SrLa2Ir intermetallic (R-3m) by r2SCAN meta-GGA -> colour CIELAB (L*) 71, colour CIELAB (a*) 12, colour CIELAB (b*) 16, colour CIELAB (C*) 20